At the r²SCAN+SOC level, NbMoRuC [P-6m2] shows a formation energy of -0.2 eV per atom.

At the DFT-PBEsol level, Cd3Zn2Se2Te3 [Imm2] (+2% biaxial strain in the (010) plane, other dimensions held) (remark: without LO-TO splitting) shows a highest zone-center phonon frequency of 188 cm⁻¹.

At the HSEsol+SOC level, La2PdZnAs2O2 [P-4m2] (+0.8% uniaxial strain along [100]) shows a calculated band gap of 0.0 eV.

According to DFT (r2SCAN), In3GaSb4 [P-4m2] has a formation energy of -0.2 eV per atom.

According to LC-ωPBE+SOC, HfTiN2S [I4mm] (+1% biaxial strain in the (001) plane, other dimensions held) has a calculated band gap of 6.5 eV.

At the r²SCAN+SOC level, FeCoNi2 [P4/mmm] (-1% biaxial strain in the (001) plane) shows a calculated band gap of 0.0 eV.

According to EAM (force field), Ti6PdPt [Pm-3] (+2.25% biaxial strain in the (110) plane, other dimensions held) has a lowest optical phonon at the zone centre (negative if imaginary) of 65.99 cm⁻¹.

At the PET-MAD-S 1.6 (machine-learned potential) level, BaPtF [R-3m] shows a volume of 23 Å³ per atom.

At the DFT-PBEsol level, SrPdZn4 [P-6m2] shows a density of states within about 0.2 eV of the Fermi level of 0.528 states/eV per atom, a shear modulus (Hill average) of 28.95 GPa, a Young's modulus (Hill average) of 77.15 GPa, an elastic constant C11 of 101.3 GPa, an elastic constant C12 of 54.56 GPa and an elastic constant C13 of 62.33 GPa.

According to hybrid DFT (HSE06), Zr2VTiSi4 [Pm] has a calculated band gap of 0.0 eV.

At the PET-OMAD-S (machine-learned potential) level, Rb2TaNbO6 [R3m] shows a lowest optical phonon at the zone centre (negative if imaginary) of 138.8 cm⁻¹.

At the DFT-PBEsol level, CdN2 [P6/mmm] shows a formation energy of 0.2 eV per atom.

According to HSE12s, MnFe2Ni [I4/mmm] (+1% biaxial strain in the (001) plane) has a net magnetic moment of 2.9 μB per atom.

According to vdW-DF3-opt2, TiCuAl [Immm] has a density of states within about 0.2 eV of the Fermi level of 0.974 states/eV per atom.

At the AFQMC level, CN [Pnnm] shows a cohesive energy of 5.815 eV/atom.

According to optB88-vdW, Nb2AlC [R-3m] (+3% biaxial strain in the (0001) plane) has a calculated band gap of 0.0 eV. When unstrained Nb2AlC (MAX phase) is measured, the band gap is 0 eV (metallic, no gap).

At the DFT-PBEsol level, CsLi2CeCl6 [R-3] shows a net magnetic moment of 0.1 μB per atom.

According to DFT-PBEsol, Ag4Al [Immm] (at 5 GPa) has a density of states within about 0.2 eV of the Fermi level of 0.239 states/eV per atom.

According to DFT (r2SCAN), Y2Pt3Zn [R-3m] has a volume of 18 Å³ per atom.

According to WC, TlPbTeI [R3m] has a hole mass (harmonic mean over directions) of 0.408 m_e.

At the DFT (r2SCAN) level, CrNi2Pd [P4/mmm] shows a lowest optical phonon at the zone centre (negative if imaginary) of 169.5 cm⁻¹.

At the hybrid DFT (HSE06) level, Cr2AlB [P63/mmc] (+1.6% uniaxial strain along [11-20], other dimensions held) shows a calculated band gap of 0.0 eV.

According to DFT (r2SCAN), InAl3N3As [Pm] (at 16 GPa) has a volume of 13 Å³ per atom.

According to HISS, blue gold (AuIn2) (-1.6% uniaxial strain along [111]) has a calculated band gap of 0.0 eV. When unstrained AuIn2 (Fm-3m) is measured, the band gap is 0 eV (a metal, no gap).